Computed values

At the LAK on r2SCAN geometries level, an O atom (bonded to 1 In, 1 Ga and 1 Zn at 1.88 to 2.13 Å) in amorphous-phase InGaZnO4 (defect-free, quenched sample 8) (remark: such values missed their lab check; a learned potential made the glass) shows a ¹⁷O quadrupole coupling constant (C_Q) of 3.08 MHz.